- amorphous In-Ga mixed oxide with a molar In-to-Ga ratio of 1:5, 108 O atoms, defect-free quenched configuration #2: LAK on r2SCAN geometries (remark: such values missed their lab check; a learned potential made the glass) mean size of the quadrupole coupling C_Q of ¹⁷O (over all) 4.53 MHz, mean size of the quadrupole coupling C_Q of ¹⁷O (over the 91 bonded to 3 metals) 4.88 MHz, mean size of the quadrupole coupling C_Q of ¹⁷O (over the 17 bonded to 4 metals) 2.66 MHz
- low-density a-InGaZnO$_{4}$ (ρ = 5.53 g/cm³), 96 O atoms, defect-free quenched configuration #5: LAK on r2SCAN geometries (remark: such values missed their lab check; a learned potential made the glass) mean size of the quadrupole coupling C_Q of ¹⁷O (over all) 3.50 MHz, mean size of the quadrupole coupling C_Q of ¹⁷O (over the 50 bonded to 3 metals) 4.42 MHz, mean size of the quadrupole coupling C_Q of ¹⁷O (over the 45 bonded to 4 metals) 2.42 MHz
- amorphous In-Ga-Zn oxide (In:Ga:Zn = 2:1:2), 91 O atoms, defect-free, quenched sample 2: LAK on r2SCAN geometries (remark: such values missed their lab check; a learned potential made the glass) mean size of the quadrupole coupling C_Q of ¹⁷O (over all) 2.86 MHz, mean size of the quadrupole coupling C_Q of ¹⁷O (over the 29 bonded to 3 metals) 4.26 MHz, mean size of the quadrupole coupling C_Q of ¹⁷O (over the 61 bonded to 4 metals) 2.21 MHz
- amorphous 5:1:6 indium-gallium-zinc oxide, 90 O atoms, defect-free quenched configuration #1: LAK on r2SCAN geometries (remark: such values missed their lab check; a learned potential made the glass) mean size of the quadrupole coupling C_Q of ¹⁷O (over all) 2.73 MHz, mean size of the quadrupole coupling C_Q of ¹⁷O (over the 17 bonded to 3 metals) 3.67 MHz, mean size of the quadrupole coupling C_Q of ¹⁷O (over the 72 bonded to 4 metals) 2.52 MHz
- amorphous 1:3:2 indium-gallium-zinc oxide, 96 O atoms, defect-free quenched configuration #4: LAK on r2SCAN geometries (remark: such values missed their lab check; a learned potential made the glass) mean size of the quadrupole coupling C_Q of ¹⁷O (over all) 4.13 MHz, mean size of the quadrupole coupling C_Q of ¹⁷O (over the 69 bonded to 3 metals) 4.76 MHz, mean size of the quadrupole coupling C_Q of ¹⁷O (over the 27 bonded to 4 metals) 2.53 MHz
- amorphous In-Ga-Zn oxide (In:Ga:Zn = 1:2:1), 99 O atoms, defect-free, quenched sample 2: r2SCAN with semicore states (remark: such values missed their lab check; a learned potential made the glass) mean size of the quadrupole coupling C_Q of ¹⁷O (over all) 4.20 MHz, mean size of the quadrupole coupling C_Q of ¹⁷O (over the 64 bonded to 3 metals) 4.88 MHz, mean size of the quadrupole coupling C_Q of ¹⁷O (over the 35 bonded to 4 metals) 2.97 MHz
- amorphous Ga-Zn mixed oxide with a molar Ga-to-Zn ratio of 1:1, 90 O atoms, defect-free quenched configuration #1: HSE06 on r2SCAN geometries (remark: such values missed their lab check; a learned potential made the glass) mean size of the quadrupole coupling C_Q of ¹⁷O (over all) 4.37 MHz, mean size of the quadrupole coupling C_Q of ¹⁷O (over the 55 bonded to 3 metals) 5.26 MHz, mean size of the quadrupole coupling C_Q of ¹⁷O (over the 33 bonded to 4 metals) 2.86 MHz
- amorphous Ga2O3, defect-free: r2SCAN with semicore states (remark: such values missed their lab check; a learned potential made the glass) mean size of the quadrupole coupling C_Q of ¹⁷O (mean over 4 quenched samples) 5.09 MHz, mean size of the quadrupole coupling C_Q of ¹⁷O (lowest of 4 quenched samples) 5.00 MHz, mean size of the quadrupole coupling C_Q of ¹⁷O (highest of 4 quenched samples) 5.20 MHz, scatter (1σ) of the mean size of the quadrupole coupling C_Q of ¹⁷O (over 4 quenched samples) 0.09 MHz, mean size of the quadrupole coupling C_Q of ⁷¹Ga (mean over 4 quenched samples) 17.8 MHz, mean size of the quadrupole coupling C_Q of ⁷¹Ga (lowest of 4 quenched samples) 17.4 MHz
- amorphous 1:1:4 indium-gallium-zinc oxide, 84 O atoms, defect-free quenched configuration #2: LAK on r2SCAN geometries (remark: such values missed their lab check; a learned potential made the glass) mean size of the quadrupole coupling C_Q of ¹⁷O (over all) 2.82 MHz, mean size of the quadrupole coupling C_Q of ¹⁷O (over the 22 bonded to 3 metals) 4.11 MHz, mean size of the quadrupole coupling C_Q of ¹⁷O (over the 62 bonded to 4 metals) 2.37 MHz
- amorphous Ga-Zn mixed oxide with a molar Ga-to-Zn ratio of 2:1, 96 O atoms, defect-free quenched configuration #1: r²SCAN (remark: such values missed their lab check; a learned potential made the glass) mean size of the quadrupole coupling C_Q of ¹⁷O (over all) 4.76 MHz, mean size of the quadrupole coupling C_Q of ¹⁷O (over the 78 bonded to 3 metals) 5.14 MHz, mean size of the quadrupole coupling C_Q of ¹⁷O (over the 17 bonded to 4 metals) 3.03 MHz
- non-crystalline In$_{2}$O$_{3}$, pristine: r2SCAN with semicore states (remark: such values missed their lab check; a learned potential made the glass) mean size of the quadrupole coupling C_Q of ¹⁷O (mean over 4 quenched samples) 3.09 MHz, mean size of the quadrupole coupling C_Q of ¹⁷O (lowest of 4 quenched samples) 2.92 MHz, mean size of the quadrupole coupling C_Q of ¹⁷O (highest of 4 quenched samples) 3.30 MHz, scatter (1σ) of the mean size of the quadrupole coupling C_Q of ¹⁷O (over 4 quenched samples) 0.16 MHz
- amorphous In-Zn mixed oxide with a molar In-to-Zn ratio of 1:1, 90 O atoms, defect-free quenched configuration #3: LAK on r2SCAN geometries (remark: such values missed their lab check; a learned potential made the glass) mean size of the quadrupole coupling C_Q of ¹⁷O (over all) 2.36 MHz, mean size of the quadrupole coupling C_Q of ¹⁷O (over the 8 bonded to 3 metals) 3.24 MHz, mean size of the quadrupole coupling C_Q of ¹⁷O (over the 79 bonded to 4 metals) 2.25 MHz, mean size of the quadrupole coupling C_Q of ¹⁷O (over the 3 bonded to 5 metals) 3.09 MHz
- amorphous 2:2:1 indium-gallium-zinc oxide, 98 O atoms, defect-free quenched configuration #1: LAK on r2SCAN geometries (remark: such values missed their lab check; a learned potential made the glass) mean size of the quadrupole coupling C_Q of ¹⁷O (over all) 3.83 MHz, mean size of the quadrupole coupling C_Q of ¹⁷O (over the 60 bonded to 3 metals) 4.66 MHz, mean size of the quadrupole coupling C_Q of ¹⁷O (over the 38 bonded to 4 metals) 2.53 MHz
- amorphous In-Ga-Zn oxide (In:Ga:Zn = 3:2:1), 102 O atoms, defect-free, quenched sample 2: r²SCAN (remark: such values missed their lab check; a learned potential made the glass) mean size of the quadrupole coupling C_Q of ¹⁷O (over all) 3.79 MHz, mean size of the quadrupole coupling C_Q of ¹⁷O (over the 55 bonded to 3 metals) 4.83 MHz, mean size of the quadrupole coupling C_Q of ¹⁷O (over the 46 bonded to 4 metals) 2.61 MHz
- amorphous In-Ga mixed oxide with a molar In-to-Ga ratio of 3:1, 108 O atoms, defect-free quenched configuration #1: r²SCAN (remark: such values missed their lab check; a learned potential made the glass) mean size of the quadrupole coupling C_Q of ¹⁷O (over all) 3.40 MHz, mean size of the quadrupole coupling C_Q of ¹⁷O (over the 49 bonded to 3 metals) 4.68 MHz, mean size of the quadrupole coupling C_Q of ¹⁷O (over the 59 bonded to 4 metals) 2.34 MHz
- amorphous In-Zn mixed oxide with a molar In-to-Zn ratio of 2:1, 96 O atoms, defect-free quenched configuration #2: r2SCAN with semicore states (remark: such values missed their lab check; a learned potential made the glass) mean size of the quadrupole coupling C_Q of ¹⁷O (over all) 2.64 MHz, mean size of the quadrupole coupling C_Q of ¹⁷O (over the 20 bonded to 3 metals) 4.17 MHz, mean size of the quadrupole coupling C_Q of ¹⁷O (over the 75 bonded to 4 metals) 2.23 MHz
- amorphous In-Ga-Zn oxide (In:Ga:Zn = 1:1:2), 90 O atoms, defect-free, quenched sample 2: LAK on r2SCAN geometries (remark: such values missed their lab check; a learned potential made the glass) mean size of the quadrupole coupling C_Q of ¹⁷O (over all) 3.26 MHz, mean size of the quadrupole coupling C_Q of ¹⁷O (over the 41 bonded to 3 metals) 4.33 MHz, mean size of the quadrupole coupling C_Q of ¹⁷O (over the 49 bonded to 4 metals) 2.37 MHz
- amorphous In-Zn oxide (In:Zn = 1:3), defect-free: HSE06 on r2SCAN geometries (remark: such values missed their lab check; a learned potential made the glass) mean size of the quadrupole coupling C_Q of ¹⁷O (mean over 4 quenched samples) 2.51 MHz, mean size of the quadrupole coupling C_Q of ¹⁷O (lowest of 4 quenched samples) 2.43 MHz, mean size of the quadrupole coupling C_Q of ¹⁷O (highest of 4 quenched samples) 2.69 MHz, scatter (1σ) of the mean size of the quadrupole coupling C_Q of ¹⁷O (over 4 quenched samples) 0.12 MHz, mean size of the quadrupole coupling C_Q of ⁶⁷Zn (mean over 4 quenched samples) 21.1 MHz, mean size of the quadrupole coupling C_Q of ⁶⁷Zn (lowest of 4 quenched samples) 20.2 MHz
- amorphous In-Ga mixed oxide with a molar In-to-Ga ratio of 1:1, 108 O atoms, defect-free quenched configuration #2: r²SCAN (remark: such values missed their lab check; a learned potential made the glass) mean size of the quadrupole coupling C_Q of ¹⁷O (over all) 4.03 MHz, mean size of the quadrupole coupling C_Q of ¹⁷O (over the 64 bonded to 3 metals) 4.98 MHz, mean size of the quadrupole coupling C_Q of ¹⁷O (over the 44 bonded to 4 metals) 2.65 MHz
- amorphous In-Ga-Zn oxide (In:Ga:Zn = 2:1:1), 99 O atoms, defect-free, quenched sample 3: r2SCAN with semicore states (remark: such values missed their lab check; a learned potential made the glass) mean size of the quadrupole coupling C_Q of ¹⁷O (over all) 3.56 MHz, mean size of the quadrupole coupling C_Q of ¹⁷O (over the 45 bonded to 3 metals) 4.63 MHz, mean size of the quadrupole coupling C_Q of ¹⁷O (over the 54 bonded to 4 metals) 2.68 MHz
- amorphous 1:3:6 indium-gallium-zinc oxide, pristine: HSE06 on r2SCAN geometries (remark: such values missed their lab check; a learned potential made the glass) mean size of the quadrupole coupling C_Q of ¹⁷O (mean over 4 quenched samples) 3.68 MHz, mean size of the quadrupole coupling C_Q of ¹⁷O (lowest of 4 quenched samples) 3.38 MHz, mean size of the quadrupole coupling C_Q of ¹⁷O (highest of 4 quenched samples) 3.93 MHz, scatter (1σ) of the mean size of the quadrupole coupling C_Q of ¹⁷O (over 4 quenched samples) 0.24 MHz, mean size of the quadrupole coupling C_Q of ⁶⁷Zn (mean over 4 quenched samples) 23.4 MHz, mean size of the quadrupole coupling C_Q of ⁶⁷Zn (lowest of 4 quenched samples) 22.2 MHz
- amorphous 1:4:1 indium-gallium-zinc oxide, 102 O atoms, defect-free quenched configuration #1: HSE06 on r2SCAN geometries (remark: such values missed their lab check; a learned potential made the glass) mean size of the quadrupole coupling C_Q of ¹⁷O (over all) 4.68 MHz, mean size of the quadrupole coupling C_Q of ¹⁷O (over the 79 bonded to 3 metals) 5.20 MHz, mean size of the quadrupole coupling C_Q of ¹⁷O (over the 23 bonded to 4 metals) 2.90 MHz
- amorphous 4:1:1 indium-gallium-zinc oxide, pristine: r²SCAN (remark: such values missed their lab check; a learned potential made the glass) mean size of the quadrupole coupling C_Q of ¹⁷O (mean over 4 quenched samples) 3.22 MHz, mean size of the quadrupole coupling C_Q of ¹⁷O (lowest of 4 quenched samples) 2.98 MHz, mean size of the quadrupole coupling C_Q of ¹⁷O (highest of 4 quenched samples) 3.38 MHz, scatter (1σ) of the mean size of the quadrupole coupling C_Q of ¹⁷O (over 4 quenched samples) 0.17 MHz, mean size of the quadrupole coupling C_Q of ⁶⁷Zn (mean over 4 quenched samples) 24.1 MHz, mean size of the quadrupole coupling C_Q of ⁶⁷Zn (lowest of 4 quenched samples) 21.7 MHz
- amorphous In-Ga-Zn oxide (In:Ga:Zn = 5:1:3), 96 O atoms, defect-free, quenched sample 3: r2SCAN with semicore states (remark: such values missed their lab check; a learned potential made the glass) mean size of the quadrupole coupling C_Q of ¹⁷O (over all) 2.91 MHz, mean size of the quadrupole coupling C_Q of ¹⁷O (over the 31 bonded to 3 metals) 4.28 MHz, mean size of the quadrupole coupling C_Q of ¹⁷O (over the 65 bonded to 4 metals) 2.25 MHz